Simulation summary

[rev-vdW-DF2] CH3CH2CH2CH2 adsorbed on Al-terminated θ-CuAl2(001): shortest bond from adsorbate C to surface Al = 2.03 Å, longest C-C bond length within the adsorbate = 1.53 Å
[rev-vdW-DF2] CH3C(CH)CH3 surface species on an Al3Ti(110) slab with aluminum termination: shortest bond from adsorbate C to surface Al = 1.99 Å, shortest bond from adsorbate C to surface Ti = 2.52 Å, shortest bond from adsorbate H to surface Ti = 2.08 Å, longest C-C bond length within the adsorbate = 1.50 Å
[r2SCAN+rVV10] Pt(MeCp)Me3 adsorbed on amorphous Al2O3 with 7.2 F per nm², coverage 0.90 per nm², intact (remark: one small patch, and a learned potential made the glass; the surface is metastable, as it has a lower form): shortest bond from adsorbate C to surface Al = 2.29 Å, largest change in Pt-C bond length on adsorption = 0.081 Å, largest change in C-C bond length on adsorption = 0.031 Å
[rev-vdW-DF2] CHNH adsorbed on Al-terminated γ-TiAl(110): shortest bond from adsorbate C to surface Al = 2.01 Å, shortest bond from adsorbate C to surface Ti = 2.18 Å, shortest bond from adsorbate H to surface Ti = 1.94 Å, shortest bond from adsorbate N to surface Al = 1.92 Å, shortest bond from adsorbate N to surface Ti = 2.27 Å, C-H bond length within the adsorbate = 1.16 Å
[rev-vdW-DF2] cyclo[C(CHCH3)CHCHCHCH] adsorbed on Al/Ni-terminated NiAl(110) precovered with 2.1 I per nm², 0.94 nm² cell: shortest bond from adsorbate C to surface Al = 2.11 Å, shortest bond from adsorbate C to surface Ni = 2.11 Å, longest C-C bond length within the adsorbate = 1.52 Å
[rev-vdW-DF2] CCC adsorbed on Al-terminated RuAl(100): shortest bond from adsorbate C to surface Al = 1.96 Å, longest C-C bond length within the adsorbate = 1.36 Å
[rev-vdW-DF2] CHCHCHCC adsorbed on Al-terminated Al3Ta(110): shortest bond from adsorbate C to surface Al = 1.93 Å, shortest bond from adsorbate C to surface Ta = 2.40 Å, longest C-C bond length within the adsorbate = 1.41 Å, longest C-H bond length within the adsorbate = 1.10 Å
[rev-vdW-DF2] Cp adsorbed on Al/Co-terminated CoAl(110): shortest bond from adsorbate C to surface Al = 2.11 Å, shortest bond from adsorbate C to surface Co = 2.10 Å, longest C-C bond length within the adsorbate = 1.50 Å
[rev-vdW-DF2] chain-C6 adsorbed on Al/Sc-terminated Al3Sc(111), chain-C6: a chain of bare carbon atoms: shortest bond from adsorbate C to surface Al = 2.00 Å, shortest bond from adsorbate C to surface Sc = 2.21 Å, longest C-C bond length within the adsorbate = 1.38 Å
[rev-vdW-DF2] c-CCHCHCHCH on RhAl(110) with mixed Al/Rh termination: shortest bond from adsorbate C to surface Al = 1.98 Å, shortest bond from adsorbate C to surface Rh = 2.23 Å, longest C-C bond length within the adsorbate = 1.46 Å, C-H bond length within the adsorbate = 1.09 Å